Q: What does DFT (r2SCAN) give for rock-salt ScP (Fm-3m)?
A: The density of states within about 0.2 eV of the Fermi level is 0.104 states/eV per atom, the shear modulus (Hill average) is 69.86 GPa, the Young's modulus (Hill average) is 170.8 GPa, the elastic constant C11 is 227.9 GPa, the elastic constant C12 is 39.72 GPa and the elastic constant C44 is 57.15 GPa.

Task: estimate the rev-vdW-DF2 result for AgCuAl (F-43m).
Answer: density of states within about 0.2 eV of the Fermi level 0.398 states/eV per atom and mean Fermi velocity 11.18 10⁵ m/s

Q: What does DFT (r2SCAN) give for WNbC2 (P-6m2) (on the lattice of TaNbC2)?
A: The density of states within about 0.2 eV of the Fermi level is 0.512 states/eV per atom, the mean Fermi velocity is 3.651 10⁵ m/s, the Drude plasma energy (mean over directions) is 4.311 eV, the Drude plasma energy (in the basal plane) is 5.095 eV, the Drude plasma energy (along c) is 1.959 eV and the resistivity times mean free path, ρλ (mean over directions) is 11.46 10⁻¹⁶ Ω m².

Task: estimate the WC result for TiAgNiAl (P4mm) (cell parameters taken from TiRuNiAl).
Answer: density of states within about 0.2 eV of the Fermi level 0.648 states/eV per atom and mean Fermi velocity 3.207 10⁵ m/s

Task: estimate the DFT-PBEsol result for A15 V3Sn (Pm-3n).
Answer: density of states within about 0.2 eV of the Fermi level 1.454 states/eV per atom, shear modulus (Hill average) 11.44 GPa, Young's modulus (Hill average) 33.59 GPa, elastic constant C11 224.3 GPa, elastic constant C12 156.9 GPa and elastic constant C44 4.40 GPa

Q: What does rev-vdW-DF2 give for D022-TiGa3 (biaxial ε∥ = +1%, (001) plane)?
A: The density of states within about 0.2 eV of the Fermi level is 0.393 states/eV per atom, the mean Fermi velocity is 5.165 10⁵ m/s, the energy relative to the unstrained cell is 2.221 meV/atom and the mean in-plane stress, positive in tension is 2.396 GPa.

Q: What does DFT-PBE give for B2 TaMo?
A: The density of states within about 0.2 eV of the Fermi level is 0.638 states/eV per atom, the Drude plasma energy (mean over directions) is 7.856 eV and the resistivity times mean free path, ρλ (mean over directions) is 6.943 10⁻¹⁶ Ω m².

Task: estimate the PBEsol+D3(BJ) result for Na2Au (I4/mcm).
Answer: density of states within about 0.2 eV of the Fermi level 0.285 states/eV per atom